Calculations on the 121Sb Mössbauer spectrum of GaSb (R-3m, rhombohedral) with r2SCAN+rVV10 yield an isomer shift at Sb nuclei (InSb standard) of 0.24 mm/s, a quadrupole coupling eQV_zz at the Sb site of -10.11 mm/s, an EFG V_zz (Sb) of 23.1 ×10²¹ V/m² and a quadrupole asymmetry parameter for antimony of 0.00.